Simulation summary

| compound | symmetry | case | theory | remark | result |
|---|---|---|---|---|---|
| rearranged form of bare β-Ga2O3(010), after replacing 2.9 O per nm² by S | - | 1.37 nm² cell | r2SCAN+rVV10 | - | mean net atomic charge (Bader) before modification, surface Ga that gains 1 added S neighbours 1.95 e; mean net atomic charge (Bader) after modification, surface Ga with 1 added S neighbours 1.78 e; initial mean bond distance to back-bonded O neighbours, intact bonds, for surface Ga that takes up 1 added S 2.022 angstrom; post-modification average Ga–O back-bond distance (unbroken bonds) at surface Ga sites with 1 added S 2.012 angstrom |
| NbSi$_{2}$ | P6$_{2}$22 | interstitial O | DFT-PBEsol | not checked against measurements | ΔE$_{f}$ relative to the most stable O site (Nb-rich limit set by E$_{f}$ = 0 for a native defect) 0.28 eV; ΔE$_{f}$ relative to the most stable O site (Si-rich limit set by E$_{f}$ = 0 for a native defect) 1.12 eV; E$_{f}$ − E$_{f}$,min for O sites at mid-range chemical potentials 0.00 eV |
| CaSi | Cmcm | Si_Ca-V_Ca pair | RPBE | the same calculation in r2SCAN missed its lab check on diffusion in compounds; a lower path may exist | migration barrier along the a axis 0.83 eV; sum of defect formation energy and migration barrier along a, stoichiometric crystal at 300 °C 3.87 eV; activation energy for migration along [010] 0.83 eV; activation energy for diffusion along b (formation + migration), stoichiometric crystal at 300 °C 3.87 eV; migration barrier along c 0.73 eV; activation energy for diffusion along c (formation + migration), stoichiometric crystal at 300 °C 3.78 eV |
| gas-phase reaction Cu(dmap)2 + H2 → CuH(dmap) + Hdmap | - | dmap: 1-dimethylamino-2-propoxo | transition-state theory on ωB97M-V//PBE0-D3(BJ) | not checked against measurements; the saddle lies below the separated products; oxidative addition wasn't searched | log10 of the pseudo-first-order rate constant in s⁻¹ at 100 Pa of co-reactant and 200 °C -8.1; log10 of the pseudo-first-order rate constant in s⁻¹ at 100 Pa of co-reactant and 300 °C -6.0; log10 of the pseudo-first-order rate constant in s⁻¹ at 100 Pa of co-reactant and 400 °C -4.6 |